HSE06 predicts that neutral antisite Ag on the La sublattice (Ag(La)) (14-fold site) in Mg5La6Ag (No. 65) (pure-element reservoirs, 36-atom supercell) (remark: doubtful: it includes the strain energy of another functional's geometry) has a ΔEf of 1.04 eV.
PET-OMAD-S (machine-learned potential) gives a neutral N interstitial in Mo4AlGeC2 (P-6m2) (32-atom cell, from the pure elements) a ΔEf of -0.99 eV.
PET-OMAD-S+D3(BJ) (machine-learned potential) predicts that a neutral S vacancy (V(S)) (site 5 of 5) in Zr2Sn2S7Se (No. 6) (pure-element reservoirs, 24-atom supercell) has a ΔEf of 1.91 eV.
PET-OMAD-S (machine-learned potential) predicts that neutral interstitial N (N(i)) in YRh5SnP2 (No. 123) (pure-element reservoirs, 36-atom supercell) has a ΔEf of 0.79 eV.
AM05 predicts that a neutral K vacancy (V(K)) in K2NaInP2 (No. 15) (pure-element reservoirs, 24-atom supercell) (remark: doubtful: it includes the strain energy of another functional's geometry) has a ΔEf of 1.83 eV.
HSE06 predicts that neutral antisite Hf on the Al sublattice (Hf(Al)) (next to 8 Al and 4 Hf) in HfCr2Al5 (No. 12) (pure-element reservoirs, 32-atom supercell) (remark: doubtful: it includes the strain energy of another functional's geometry) has a ΔEf of 1.34 eV.
HSE06 gives a neutral I interstitial in KICl2 (R-3m) (28-atom cell, from the pure elements) a ΔEf of 0.85 eV.
PET-OMat-S+D3(BJ) (machine-learned potential) predicts that a neutral Sn vacancy (next to 2 S and 4 Se) in HfSn3S6Se2 (Pm) (24-atom cell, from the pure elements) has a ΔEf of 3.52 eV.